Calculated properties

bare Cu(111) surface, ordered monolayer of the phosphonic acid C8H19O3P (R-PO(OH)2 → RPO3* + H2, R = octyl); optB88-vdW on rev-vdW-DF2 geometries (remark: not checked against measurements; a small difference, which magnifies errors; at one density or more, includes a rearrangement of the surface); incremental reaction energy per added molecule (4.55 → 5.21 nm⁻², negative if exothermic) -0.4 eV